crystal; space group; system; theory; remark; E_f [eV per atom]; observed
Ge5 Si4 Sn1; Cm; -; DFT-PBEsol; -; 0.04; -
C4 W3 Zr1; R-3m; -; SevenNet-l3i5 (machine-learned potential); -; -0.11; -
Mo4 S3 Te5; Cm; -; rev-vdW-DF2; -; -0.47; -
Tb10Ru3Fe3Ga4; R3; -; DFT-PBE; -; -0.34; -
Bi1 Cu1 Se3 Sr1; Cmcm; -; DFT-PBE; -; -0.85; -
B2 N1 P1; P3m1; -; DFT-PBEsol; doubtful: it includes the strain energy of another functional's geometry; -0.32; -
ZrSe2; P21/c; -; rVV10; -; -1.23; -
As4 S1 Se1; Pc; -; DFT-PBEsol; -; 0.07; -
bismuth antimonide; R3m; -; PET-OMat-S (machine-learned potential); -; 0.02; -
C5 Hf2 Nb2 Ta1; R3m; -; DFT-PBEsol; -; -0.82; -
K1 Mn1 O6 Si2; C2/c; -; PBE+U; -; -2.75; -
Se5 Te4; P1; P1 ordering, 22% unlike pairs; PET-OMAD-S (machine-learned potential); -; 0.02; -
Hf1 N4 Ta3; P-6m2; -; SCAN; doubtful: it includes the strain energy of another functional's geometry; -1.36; -
Ge1 Sn1; P6_3mc; -; DFT-r2SCAN; doubtful: it includes the strain energy of another functional's geometry; 0.05; -
CsInSe; Cmcm; -; DFT-PBEsol; -; -0.44; -
HZO; Cmmm; -; DFT (LDA); -; -3.87; -
SrCaZrTiO6; P-42c; -; DFT-r2SCAN; -; -3.47; -
zinc-blende SiGe; F-43m; -; DFT-r2SCAN; doubtful: it includes the strain energy of another functional's geometry; 0.03; -
MgZn2O3; P2/m; -; DFT-PBE; -; -1.74; -
Ba2C; R-3m; -; rSCAN; doubtful: it includes the strain energy of another functional's geometry; 0.47; -
Ga4 S3 Se1; Pm; -; DFT-PBEsol; -; -0.56; -
HfZrNbN3; Imm2; -; vdW-DF-C09; -; -2.00; -
Al1 Co2 Ta1; P4/mmm; -; DFT-PBEsol; -; -0.36; -
cadmium orthosilicate; I4/mmm; -; SevenNet-l3i5 (machine-learned potential); -; -1.55; -
ScAlN2; P3m1; -; DFT-PBE; -; -1.45; -
Y2GeSiO7; Pm; -; TPSS; doubtful: it includes the strain energy of another functional's geometry; -2.98; -
BaSr3Al2Nb2O12; I4mm; -; SevenNet-l3i5 (machine-learned potential); -; -2.88; -
Mn1 S2 Se2 V1; P-6m2; -; PBE+D3(BJ); not the ground state; -0.63; -
Mo2 S1 Se3; P-3m1; P-3m1 ordering, 5% unlike pairs; PBE+D3(BJ); -; -0.76; -
AgBiSe2; I41/amd; -; r²SCAN+rVV10; doubtful: it includes the strain energy of another functional's geometry; -0.28; AgBiSe2 (P-3m1): formation enthalpy = -94.1 kJ/mol (298 K, EMF)
Y1 Zn5; P6/mmm; -; RPBE; doubtful: it includes the strain energy of another functional's geometry; -0.36; -
Pt1 Se2 Te4 W2; P3m1; -; rev-vdW-DF2; -; -0.06; -